Hg₃CdTe₄ [Pmn2₁, orthorhombic] | r²SCAN | calculated energy gap between occupied and unoccupied states: 0.000 eV
CoTi₂(001) [I4/mmm, tetragonal], thickness t = 9.5 Å | BLYP (remark: doubtful: it includes the strain energy of another functional's geometry) | specific surface energy: 1.8 J/m^2
Pd₃VTe₈ [C2/m, monoclinic] | r²SCAN (remark: not the ground state) | electronic DOS in a window of about ±0.4 eV centered on the Fermi energy: 0.517 states/eV per atom | spin polarization near the Fermi level: 22.55 % | largest atomic spin magnetic moment: 2.088 Bohr magnetons
Al₆Ir₅CoTa₄ [I-42m, tetragonal] | SOGGA | electronic DOS in a window of about ±0.4 eV centered on the Fermi energy: 0.694 states/eV per atom | spin polarization near the Fermi level: -4.33 % | largest atomic spin magnetic moment: 0.865 Bohr magnetons
Fe₆MnGe₆ [P6/mmm, hexagonal] | r²SCAN (remark: doubtful) | lowest Γ-point phonon frequency excluding acoustic modes (imaginary reported as negative): 65.58 cm-1
Ga₅As₄Sb [I-4, tetragonal], neutral antisite Ga on the Sb sublattice (Ga_Sb), 40-atom supercell | HSE06 | calculated widest DOS gap near the Fermi level E_F: 0.900 eV | calculated energy gap between occupied and unoccupied states: 0.000 eV
TeSeO4 [Pmc21] | HSE06+D3 | median optical excitation energy: 8.490 eV
GaInPSb [I2₁2₁2₁, orthorhombic], neutral antisite Ga on the In sublattice (Ga_In), 32-atom cell, chemical potentials of the pure elements | HSE06 (remark: doubtful: it includes the strain energy of another functional's geometry) | E_form: -0.2 eV
LaCa₄Se₅ [I4/mmm, tetragonal], neutral vacant Se site (Va_Se) (next to 2 Ca and 4 La), 30-atom supercell | r²SCAN | mean outward NN displacement Δr around the defect: -0.007 angstrom | greatest distance moved by any host atom: 0.016 angstrom
Y2CrAgC [P4/mmm] | PBEsol+DMFT | long-time d-shell moment in the paramagnet (maximum over sites): 2.570 Bohr magnetons | maximum equal-time d-shell moment: 3.010 Bohr magnetons
V₃ScB₈ [P6/mmm, hexagonal], neutral vacant Sc site (Va_Sc), 48-atom supercell | GGA-PBEsol | electronic DOS in a window of about ±0.4 eV centered on the Fermi energy: 0.307 states/eV per atom
In₂Ni₂Ca(001) [C2/m, monoclinic], thickness t = 9.7 Å | HSE06 | WF: 3.9 eV